Simulation summary

CoNiPt4 (P4/mmm) was studied in DFT-r2SCAN, where its enthalpy of formation equals -0.14 eV/atom.
Within DFT-r2SCAN, Mg6Ag2Ga (Immm) is found to have an enthalpy of formation of -0.10 eV/atom.
Na(NH3)2NH2 (C222_1) was studied in r2SCAN+rVV10, where its enthalpy of formation equals -0.39 eV/atom.
MnCu4Au5 (P4/mmm) was studied in DFT-r2SCAN, where its enthalpy of formation equals -0.11 eV/atom.
CsLuMnO3 (Cmcm) was studied in r2SCAN+U, where its enthalpy of formation equals -2.58 eV/atom.
Within DFT-r2SCAN, antiperovskite Li3HTe is found to have an enthalpy of formation of -0.88 eV/atom.
La3Au2Si4 (C2/m) was studied in DFT-r2SCAN, where its enthalpy of formation equals -0.92 eV/atom.
Rb2AgPa2Se6 (C2/m) was studied in r2SCAN+rVV10, where its enthalpy of formation equals -1.39 eV/atom.
Within r2SCAN+rVV10, K3Pb2CeSe6 (C2/m) is found to have an enthalpy of formation of -1.26 eV/atom.
LiBe2PH2 (P21/m) was studied in DFT-r2SCAN, where its enthalpy of formation equals -0.38 eV/atom.
Within r2SCAN+rVV10, SiSeBr (P2/m) is found to have an enthalpy of formation of -0.60 eV/atom.
Y3P2Se (I4/mmm) was studied in DFT-r2SCAN, where its enthalpy of formation equals -1.99 eV/atom.
NaBi3O4Br2 (Amm2) was studied in DFT-r2SCAN, where its enthalpy of formation equals -1.43 eV/atom.
Within r2SCAN+U, CsGdFeO3 (P2_1/m) is found to have an enthalpy of formation of -2.33 eV/atom.
Sr3Au2Zn4 (C2/m) was studied in DFT-r2SCAN, where its enthalpy of formation equals -0.49 eV/atom.
TaV2Ru (F-43m) was studied in DFT-r2SCAN, where its enthalpy of formation equals -0.29 eV/atom.
Within DFT-r2SCAN, Rh5In2As (Pbam) is found to have an enthalpy of formation of -0.38 eV/atom.
RuO2 (P2_1/c) was studied in DFT-r2SCAN, where its enthalpy of formation equals -1.15 eV/atom. Measurements on RuO2 (P42/mnm) find a formation enthalpy of -1.05 eV/atom (298 K).
Within DFT-r2SCAN, Ca2CuAuN (P2_1/m) is found to have an enthalpy of formation of -0.65 eV/atom.
Within DFT-r2SCAN, CaPd4Ga8 (I4/mmm) is found to have an enthalpy of formation of -0.52 eV/atom.
Within DFT-r2SCAN, La2Zn15In2 (R-3m) is found to have an enthalpy of formation of -0.27 eV/atom.
Within DFT-r2SCAN, BaAuAl2 (Cmcm) is found to have an enthalpy of formation of -0.57 eV/atom.
Rb6ZnS4 (P63mc) was studied in r2SCAN+rVV10, where its enthalpy of formation equals -1.26 eV/atom.
Within r2SCAN+U, Zn3Cr4PaO12 (Im-3) is found to have an enthalpy of formation of -2.31 eV/atom.